{"compound": "MnSrOSe", "space_group": "P21/m, monoclinic", "method": "r2SCAN with spin–orbit coupling", "magnetic anisotropy constant [MJ/m³]": 0.19, "magnetic anisotropy energy [meV per magnetic atom]": 0.10}
{"compound": "RaClF", "space_group": "P4/nmm, tetragonal", "method": "r2SCAN+rVV10", "mean Bader charge (Ra) [e]": 1.70, "mean Bader charge (Cl) [e]": -0.83, "mean Bader charge (F) [e]": -0.87}
{"compound": "CaMg30CrO32", "space_group": "P4/mmm", "method": "r2SCAN+U shifted to the HSE06 gap", "onset of direct absorption at 1 per μm [eV]": 5.42, "calculated onset above band gap [eV]": 2.64, "onset of direct absorption at 10 per μm [eV]": 7.05, "direct absorption at 589 nm [per μm]": 0.00, "efficiency of an ideal solar cell 0.5 μm thick by direct absorption [%]": 0.2}
{"compound": "In3Mg6La2", "space_group": "P-62m, hexagonal", "method": "r2SCAN meta-GGA", "remark": "metallic, and in good metals electrons carry most of the heat", "bulk over shear modulus": 2.47, "longitudinal sound speed [km/s]": 3.94, "transverse sound speed [km/s]": 2.02, "mean sound speed [km/s]": 2.26, "Debye temperature [K]": 225, "minimum lattice thermal conductivity [W/(m K)]": 0.49}
{"compound": "Ga2InZr5", "space_group": "I4/mcm, tetragonal", "method": "r2SCAN meta-GGA", "states at the Fermi level per eV per atom of its element (Zr 4d)": 0.86, "states at the Fermi level per eV per atom of its element (In 5s)": 0.010, "states at the Fermi level per eV per atom of its element (In 5p)": 0.14, "states at the Fermi level per eV per atom of its element (Ga 4s)": 0.019, "states at the Fermi level per eV per atom of its element (Ga 4p)": 0.24}
{"compound": "MnTe6O13", "space_group": "R-3, rhombohedral", "method": "r2SCAN+U", "electrons per atom (filled shells, O 2p)": 5.0, "band centre from the valence band top (filled shells, O 2p) [eV]": -3.61}
{"compound": "Ba2Bi2O7", "space_group": "Imma", "method": "r2SCAN meta-GGA", "distance to the next valence band [eV]": 0.06}
{"compound": "Sc4CuN3", "space_group": "P63/mmc, hexagonal", "method": "r2SCAN meta-GGA", "nearest neighbours (Sc–N) [Å]": 2.19, "nearest neighbours (Cu–Sc) [Å]": 2.81}
{"compound": "SnIrY3", "space_group": "Cmcm, orthorhombic", "method": "r2SCAN meta-GGA", "plasma frequency [eV]": 2.68, "rms Fermi velocity [×10⁵ m/s]": 3.01, "resistivity times mean free path [×10⁻¹⁶ Ω m²]": 22.5, "lowest plasma frequency [eV]": 2.55, "highest plasma frequency [eV]": 2.91, "resistivity times mean free path along best axis [×10⁻¹⁶ Ω m²]": 19.4}
{"compound": "LaTlSe2", "space_group": "R-3m, rhombohedral", "method": "r2SCAN+rVV10", "bulk over shear modulus": 1.91, "longitudinal sound speed [km/s]": 3.26, "transverse sound speed [km/s]": 1.81, "mean sound speed [km/s]": 2.02, "Debye temperature [K]": 190, "minimum lattice thermal conductivity [W/(m K)]": 0.38}
{"compound": "WYb2O6", "space_group": "P2/c, monoclinic", "method": "r2SCAN meta-GGA", "elastic constant (C11) [GPa]": 263, "elastic constant (C12) [GPa]": 104, "elastic constant (C13) [GPa]": 122, "elastic constant (C22) [GPa]": 320, "elastic constant (C23) [GPa]": 113, "elastic constant (C33) [GPa]": 279}
{"compound": "Na6BrCl5", "space_group": "C2/m", "method": "HSE06 hybrid DFT", "calculated least direct gap [eV]": 6.17, "calculated band gap with spin-orbit coupling [eV]": 6.08}
{"compound": "VB4O7", "space_group": "Cmcm", "method": "r2SCAN+U", "electron density of states mass [m_e]": 6.8, "effective density of conduction states at 300 K [per cm³]": 4.4e+20, "distance to the next conduction band of its spin [eV]": 0.00, "hole density of states mass [m_e]": 19, "effective density of valence states at 300 K [per cm³]": 2.1e+21, "distance to the next valence band of its spin [eV]": 0.02}
{"compound": "HgC12N6H8Cl2", "space_group": "P-1, triclinic", "method": "r2SCAN with spin–orbit coupling", "valence spin splitting [meV]": 0.00, "valence spin splitting coefficient α [eV Å]": 0.00, "conduction spin splitting [meV]": 0.00, "conduction spin splitting coefficient α [eV Å]": 0.00}
{"compound": "ZnAg3Mg4Sr2", "space_group": "P-4m2, tetragonal", "method": "r2SCAN meta-GGA", "formation energy [eV per atom]": -0.16}
{"compound": "ZrBr3", "space_group": "P63/mcm", "method": "r2SCAN+rVV10", "electron effective mass [electron masses]": 1.60}
{"compound": "TiSc5N6", "space_group": "C2/m, monoclinic", "method": "r2SCAN meta-GGA", "bulk modulus [GPa]": 227}
{"compound": "HfFeSr2O6", "space_group": "P4/mmm, tetragonal", "method": "r2SCAN+U", "states at the Fermi level [per eV per atom]": 0.065}
{"compound": "C21H15FO", "space_group": "C2, monoclinic", "method": "r2SCAN+rVV10", "hole mass (along b) [m_e]": 43}
{"compound": "ScCo3B2", "space_group": "P6/mmm", "method": "r2SCAN meta-GGA", "reflectance (450 nm) [%]": 46, "reflectance (550 nm) [%]": 51, "reflectance (633 nm) [%]": 56, "reflectance (650 nm) [%]": 57}
{"compound": "VAlNd2O6", "space_group": "P21/c, monoclinic", "method": "HSE06 hybrid DFT", "remark": "4f levels left out", "calculated least direct gap [eV]": 2.96}
{"compound": "FeLi7N4", "space_group": "P21/m, monoclinic", "method": "r2SCAN meta-GGA", "magnetisation [T]": 0.33, "spin polarisation at Fermi level [%]": 100}
{"compound": "HfRuIn5", "space_group": "P4/mmm", "method": "r2SCAN meta-GGA", "formation energy [eV per atom]": -0.16}
{"compound": "CrFr2Br4", "space_group": "I4/mmm, tetragonal", "method": "r2SCAN+U+rVV10", "interband ε2 (0.5 eV)": 0.41, "interband ε2 (0.75 eV)": 1.8, "interband ε2 (1 eV)": 1.9, "interband ε2 (1.25 eV)": 0.83, "interband ε2 (1.5 eV)": 0.32, "interband ε2 (2 eV)": 0.02}
{"compound": "Mn5(HAsO4)2(AsO4)2·4H2O", "space_group": "C2/c", "method": "HSE06 hybrid DFT", "calculated band gap [eV]": 3.74}
{"compound": "LaLiCs2I6", "space_group": "P-3m1, trigonal", "method": "r2SCAN+rVV10", "electrons per atom (filled shells, Cs 5p)": 6.0, "band centre from the valence band top (filled shells, Cs 5p) [eV]": -7.56, "electrons per atom (filled shells, La 5d)": 1.9, "electrons per atom (filled shells, La 4f)": 0.2, "band centre from the valence band top (filled shells, La 4f) [eV]": -0.73, "electrons per atom (filled shells, I 5p)": 5.5}
{"compound": "MnNaCsBr4", "space_group": "P21/m, monoclinic", "method": "r2SCAN+U+rVV10", "distance to the next valence band of its spin [eV]": 0.24}
{"compound": "Np2CoCsS4", "space_group": "Cmcm, orthorhombic", "method": "HSE06 hybrid DFT", "calculated band gap [eV]": 0.42}
{"compound": "SnNi2La", "space_group": "Pnma, orthorhombic", "method": "r2SCAN meta-GGA", "plasma frequency [eV]": 2.11, "rms Fermi velocity [×10⁵ m/s]": 2.88, "resistivity times mean free path [×10⁻¹⁶ Ω m²]": 34.1, "lowest plasma frequency [eV]": 1.70, "highest plasma frequency [eV]": 2.70, "resistivity times mean free path along best axis [×10⁻¹⁶ Ω m²]": 20.7}
{"compound": "Fe3Nb7B8", "space_group": "P6/mmm, hexagonal", "method": "r2SCAN meta-GGA", "bulk modulus [GPa]": 257}
{"compound": "Au2Pd15Sr2", "space_group": "R-3m, rhombohedral", "method": "r2SCAN meta-GGA", "states at Fermi level with spin-orbit coupling [per eV per atom]": 1.05}
{"compound": "Pd2RuSc3", "space_group": "P4/mmm, tetragonal", "method": "r2SCAN meta-GGA", "quadrupole coupling size (Pd) [MHz]": 47.8, "highest NQR line (Pd) [MHz]": 14.3}